First-principles data

1. Sc3InGa2N6 (Amm2, #38), neutral scandium monovacancy (VSc) (site 1 of 3), supercell size: 24 atoms, reference: pure elements: DFT-LDA (remark: doubtful: it includes the strain energy of another functional's geometry) ΔEf 9.4 eV
2. BaWN3 (P1), neutral N vacancy (site 4 of 6), 30-atom cell, from the pure elements: HSE (remark: doubtful: it includes the strain energy of another functional's geometry) ΔEf 2.6 eV
3. AgCu2 (Fd-3m, #227), neutral silver monovacancy (VAg), silver-rich, 24 atoms/cell: r²SCAN ΔEf 1.4 eV
4. RuCu4Al5 (Cm, #8), neutral copper monovacancy (VCu) (next to 6 Al, 3 Cu and 1 Ru), supercell size: 30 atoms, reference: pure elements: HSE (remark: doubtful: it includes the strain energy of another functional's geometry) ΔEf 1.5 eV
5. In5AlSb6 (P-4m2, #115), neutral antimony monovacancy (VSb) (site 3 of 3), supercell size: 24 atoms, reference: pure elements: r²SCAN ΔEf 2.8 eV
6. PtAgCu3 (I4mm), neutral Ag-on-Pt antisite, 25-atom cell, from the pure elements: AM05 (remark: doubtful: it includes the strain energy of another functional's geometry) ΔEf 0.2 eV
7. HfMoN (P3m1, #156), neutral molybdenum monovacancy (VMo), supercell size: 27 atoms, reference: pure elements: HSE (remark: doubtful: it includes the strain energy of another functional's geometry) ΔEf 2.1 eV
8. MnCo3Al4 (P4/mmm, #123), neutral cobalt monovacancy (VCo) (site 2 of 2), supercell size: 32 atoms, reference: pure elements: GGA-PBEsol ΔEf 1.3 eV
9. Mg2Zn5STe6 (R3m, #160), neutral sulfur-on-tellurium antisite defect (STe) (site 1 of 6), supercell size: 42 atoms, reference: pure elements: SevenNet-0+D3(BJ) (machine-learned potential) ΔEf -1.2 eV
10. In3PAs2 (P21, #4), neutral arsenic monovacancy (VAs) (site 2 of 2), supercell size: 24 atoms, reference: pure elements: GGA-PBEsol ΔEf 2.3 eV
11. Pt2S2SeTe (Cm, #8), neutral selenium monovacancy (VSe) (site 1 of 2), supercell size: 36 atoms, reference: pure elements: vdW-DF2 (remark: doubtful: it includes the strain energy of another functional's geometry) ΔEf 0.7 eV
12. V5Cr (Cmmm), neutral V-on-Cr antisite, 24-atom cell, Cr-rich: PET-OMat-S (machine-learned potential) ΔEf 0.2 eV
13. Fe3Sn7 (Im-3m), neutral C interstitial, 40-atom cell, Sn-rich: GGA-PBEsol ΔEf 2.6 eV
14. TlNiGaF6 (P312), neutral Ni interstitial, 27-atom cell, from the pure elements: BEEF-vdW (remark: doubtful: it includes the strain energy of another functional's geometry) ΔEf 3.0 eV
15. Ag3Cu4 (P1, #1), neutral silver monovacancy (VAg) (next to 5 Ag and 7 Cu), copper-rich, 35 atoms/cell: r²SCAN ΔEf 1.2 eV
16. Mg4Ag3Sn (R-3m, #166), neutral silver-on-magnesium antisite defect (AgMg) (next to 7 Ag, 6 Mg and 1 Sn), supercell size: 32 atoms, reference: pure elements: HSE (remark: doubtful: it includes the strain energy of another functional's geometry) ΔEf 0.3 eV
17. MnI4 (P-1, #2), neutral interstitial manganese (Mn_i), manganese-rich, 30 atoms/cell: r²SCAN+rVV10 (remark: doubtful: it includes the strain energy of another functional's geometry) ΔEf -2.9 eV
18. In3Ga3AlSb7 (Cm, #8), neutral indium-on-gallium antisite defect (InGa) (site 2 of 3), supercell size: 42 atoms, reference: pure elements: DFT-LDA (remark: doubtful: it includes the strain energy of another functional's geometry) ΔEf -0.1 eV
19. SnSi11 (C222, #21), neutral tin-on-silicon antisite defect (SnSi) (site 5 of 5), tin-rich, 24 atoms/cell: HSE (remark: doubtful: it includes the strain energy of another functional's geometry) ΔEf 0.7 eV
20. LaPdMnGe2 (I-4m2, #119), neutral palladium monovacancy (VPd), supercell size: 25 atoms, reference: pure elements: BEEF-vdW (remark: doubtful: it includes the strain energy of another functional's geometry) ΔEf 1.8 eV
21. In3Se2 (R-3m, #166), neutral argon at an interstitial site (Ar_i), indium-rich, 35 atoms/cell: GGA-PBEsol ΔEf 2.2 eV
22. Ca2MgAu3Al4 (P-4m2, #115), neutral hydrogen at an interstitial site (H_i), supercell size: 30 atoms, reference: pure elements: PET-OMat-S (machine-learned potential) ΔEf -0.1 eV
23. MnFeBr4 (R-3m), neutral Fe vacancy, 24-atom cell, from the pure elements: rVV10 ΔEf 0.5 eV
24. VPt2Se4Te2 (C2/m, #12), neutral tellurium monovacancy (v_Te), supercell size: 27 atoms, reference: pure elements: r²SCAN+D3(BJ)-ATM (remark: doubtful: it includes the strain energy of another functional's geometry) ΔEf 1.8 eV